Computed values

SrBa₄N₂S₂ (space group C2/m) was studied in HSE, where its GH equals 16.15 GPa, its polycrystalline Young's modulus (Hill) equals 42.38 GPa, its largest normal-mode wavenumber at the simulation cell's Brillouin-zone center equals 355.5 cm^-1, its energy of mixing ΔE_mix (reference states: Sr₅N₂S₂ and Ba₅N₂S₂, both in space group C2/m) equals 10.3 meV atom⁻¹, its Poisson's ratio from the Hill-averaged bulk and shear moduli equals 0.312 and its longitudinal acoustic velocity (polycrystalline average) equals 3.571 km/s.